{"compound": "L21 AlCo2Ta", "method": "r2SCAN", "remark": "doubtful", "spin polarization near the Fermi level [%]": 97.53}
{"compound": "Sr2Pt2Al3", "space_group": "C2/m", "system": "(100) surface, 9.7 Å film", "method": "PET-OMat-S (machine-learned potential)", "specific surface energy [J m⁻²]": 0.88}
{"compound": "La3IrPt", "space_group": "C2/m", "system": "(110) surface, 8.2 Å film", "method": "r2SCAN", "mean nearest-neighbor separation [Å]": 2.772, "film thickness (nucleus to nucleus) [Å]": 6.885, "minimum nearest-neighbour distance [Å]": 2.682}
{"compound": "tetragonal Al2Ga5PAs6", "space_group": "I-4m2", "system": "V_Ga× center (site 1 of 3), 28-atom cell, from the pure elements", "method": "HSE06", "remark": "doubtful: it includes the strain energy of another functional's geometry", "formation energy [eV]": 4.31}
{"compound": "monoclinic Nb10Ti", "space_group": "C2/m", "method": "PBEsol", "wavenumber of the lowest-lying optical phonon at the Brillouin zone centre (negative if imaginary) [cm⁻¹]": 91.40}
{"compound": "Pd8Zn3P2", "space_group": "Cmmm", "system": "(110) surface, 13.0 Å film", "method": "r2SCAN", "specific surface energy [J m⁻²]": 1.02}
{"compound": "orthorhombic Ir5Cr", "space_group": "Cmmm", "method": "PBEsol", "net magnetization [Bohr magnetons per atom]": 0.13}
{"compound": "D03 AlCu3", "system": "Ru_Al center, 1 in 8", "method": "LDA", "substitutional energy [eV]": 2.04}
{"compound": "monoclinic MnMg13", "space_group": "C2/m", "method": "PET-OMat-S (machine-learned potential)", "remark": "not the ground state", "shear modulus (VRH average) [GPa]": 19.09, "Hill Young's modulus EH [GPa]": 48.29, "ν (Hill average)": 0.265, "polycrystalline longitudinal sound velocity [km s⁻¹]": 5.483, "transverse elastic wave velocity in the polycrystal [km s⁻¹]": 3.101, "θD^el [K]": 365.6}
{"compound": "SiTeI", "space_group": "C2/m", "system": "Se substituting for Te, 5.56% Se", "method": "r2SCAN+D3(BJ)", "lattice constant a [Å]": 15.07, "b [Å]": 3.897, "c [Å]": 8.006, "average distance from the dopant site to its 2 nearest neighbors [Å]": 2.329, "per-atom volume change ΔV/V0 [%]": -0.652}
{"compound": "triclinic Hg10SSeTe8", "space_group": "P1", "method": "HSE06", "calculated HOMO-LUMO gap [eV]": 0.047}
{"compound": "trigonal Nb2Ta4C3", "space_group": "P31m", "system": "Ta_Nb× center, 27-atom cell", "method": "r2SCAN", "mean radial displacement of the defect's first coordination shell (positive outward) [Å]": -0.010, "largest host-atom relaxation distance [Å]": 0.010}
{"compound": "monoclinic Bi2SSe2", "space_group": "C2/m", "method": "LDA", "shear modulus (VRH average) [GPa]": 27.94, "Hill Young's modulus EH [GPa]": 69.57, "ν (Hill average)": 0.245}
{"compound": "(100)-oriented tetragonal Au2RhSc surface", "space_group": "I-4m2", "system": "8.1 Å film", "method": "HSE06", "workfunction [eV]": 4.10}
{"compound": "trigonal Al2Mg2S3Te2", "space_group": "P-3m1", "method": "PET-MAD-S 1.6+D3(BJ) (machine-learned potential)", "elastic stiffness c44 [GPa]": 11.95, "ν (Hill average)": 0.265}
{"compound": "Mg3AuAg2", "space_group": "P4/mmm", "system": "(101) surface, 9.3 Å film", "method": "HSE06", "remark": "doubtful: it includes the strain energy of another functional's geometry", "specific surface energy [J m⁻²]": 1.08}
{"compound": "monoclinic Al2Ga2InSb5", "space_group": "Cm", "method": "PBEsol", "cell volume per atom [A^3/atom]": 29.9}
{"compound": "trigonal Co3IrRu3", "space_group": "P3m1", "system": "Fe_Co center (site 6 of 6), 16.7% Fe", "method": "optB86b-vdW", "remark": "doubtful: the result may owe much to the strain of another method's geometry", "total spin magnetic moment of the cell [μ_B]": 9.359, "largest on-site spin moment [μ_B]": 2.275}
{"compound": "cubic NbSi26C27", "space_group": "F-43m", "method": "PBEsol", "calculated widest gap in the density of states around EF [eV]": 1.280, "calculated HOMO-LUMO gap [eV]": 0.000}
{"compound": "triclinic Ga2Li10SeS7", "space_group": "P-1", "system": "middle pair", "method": "PBEsol", "energy of the pair relative to the two isolated defects [eV]": -0.007}
{"compound": "CsMgI3", "space_group": "P63/mmc", "system": "(10-10) surface, 21.1 Å film", "method": "sX-LDA", "electron affinity (EA) [eV]": 2.19}
{"compound": "(110)-oriented tetragonal Al2RhFe surface", "space_group": "P4/mmm", "system": "4.1 Å film", "method": "PBEsol", "workfunction [eV]": 4.60}
{"compound": "monoclinic gallium(III) telluride", "space_group": "Cc", "method": "PET-OMat-S+D3(BJ) (machine-learned potential)", "cell volume per atom [A^3/atom]": 30.8}
{"compound": "orthorhombic LiNa4I5", "space_group": "Immm", "method": "PBEsol", "cell volume per atom [A^3/atom]": 31.4}